Computed values

formula; case; functional; remark; result
amorphous In-Ga-Zn-O (In:Ga:Zn = 1:2:1); "O atom (bonded to 1 In and 2 Ga; 2.70 Å from the defect) at an O vacancy holding one H (charge -1; as H on metal; the missing O was bonded to 3 In and 1 Ga; nearest metals Ga at 2.3 Å, In at 2.3 Å, In at 2.4 Å, In at 2.5 Å and Zn at 3.1 Å)"; r²SCAN; "such values missed their lab check; a learned potential made the glass; it may ionize in a larger cell; metals trap two of the electrons, and in HSE06 such forms are almost never as stable as charge +1; includes a lasting rearrangement of the glass"; "oxygen-17 quadrupolar coupling C_Q 5.72 MHz; asymmetry ηQ of the quadrupole coupling tensor 0.07"
amorphous form of InGaZnO4; O atom (bonded to 1 In, 1 Ga and 1 Zn at 1.86 to 2.02 Å), melt-quench model no. 2, without defects; LAK on r²SCAN geometries; "such values missed their lab check; a learned potential made the glass"; oxygen-17 quadrupolar coupling C_Q 4.72 MHz
amorphous In-Ga-Zn-O (In:Ga:Zn = 4:2:3); "O atom (bonded to 2 In and 1 Ga; 2.62 Å from the defect) at an O vacancy holding two H (charge +2; as one H on metal and a hydroxyl; the missing O was bonded to 3 In; nearest metals In at 2.1 Å, In at 2.5 Å, Zn at 2.8 Å, In at 2.9 Å and Zn at 3.4 Å)"; LAK on r²SCAN geometries; "such values missed their lab check; a learned potential made the glass"; oxygen-17 quadrupolar coupling C_Q 5.23 MHz
amorphous form of Ga2O3; "O atom (bonded to 3 Ga; 3.24 Å from the defect) at interstitial H (charge +1; as a hydroxyl; nearest metals Ga at 2.4 Å, Ga at 2.5 Å, Ga at 2.5 Å, Ga at 2.7 Å and Ga at 2.8 Å)"; r²SCAN; "such values missed their lab check; a learned potential made the glass"; "oxygen-17 quadrupolar coupling C_Q 5.73 MHz; asymmetry ηQ of the quadrupole coupling tensor 0.65"
amorphous In-Zn oxide (In:Zn = 1:2); "O atom (bonded to 1 In and 3 Zn; 3.14 Å from the defect) at an O vacancy (charge +2; the missing O was bonded to 1 In and 3 Zn; nearest metals In at 2.3 Å, Zn at 2.4 Å, Zn at 2.5 Å, Zn at 2.7 Å and Zn at 3.3 Å)"; HSE06 on r²SCAN geometries; "such values missed their lab check; a learned potential made the glass; the sign means little, as η is near 1"; oxygen-17 quadrupolar coupling C_Q -3.21 MHz
amorphous In-Ga-Zn-O (In:Ga:Zn = 2:1:1); "O atom (neighbours Zn at 1.95 Å (which has 4 O), Zn at 2.01 Å (4 O), In at 2.04 Å (4 O), Zn at 2.34 Å (5 O); 3.06 Å from the defect) at an O vacancy (charge 0; the missing O was bonded to 3 In and 1 Zn; nearest metals Zn at 1.7 Å, In at 2.1 Å, In at 2.1 Å, In at 2.6 Å and In at 3.5 Å)"; HSE06 on r²SCAN geometries; "such values missed their lab check; a learned potential made the glass"; "oxygen-17 quadrupolar coupling C_Q -2.54 MHz; asymmetry ηQ of the quadrupole coupling tensor 0.42"
amorphous In-Ga-Zn-O (In:Ga:Zn = 3:1:1); O atom (bonded to 2 In and 1 Ga at 1.84 to 2.11 Å), melt-quench model no. 3, without defects; HSE06 on r²SCAN geometries; "such values missed their lab check; a learned potential made the glass"; oxygen-17 quadrupolar coupling C_Q 4.60 MHz
amorphous indium gallium oxide with an atomic In:Ga ratio of 3:1; "O atom (bonded to 2 In and 1 Ga; 2.34 Å from the defect) at interstitial H (charge -1; as H on metal; nearest metals In at 1.8 Å, In at 2.0 Å, Ga at 2.8 Å, In at 3.0 Å and Ga at 3.7 Å)"; r²SCAN; "such values missed their lab check; a learned potential made the glass; usually not the lowest form at this charge"; "oxygen-17 quadrupolar coupling C_Q 3.07 MHz; asymmetry ηQ of the quadrupole coupling tensor 0.49"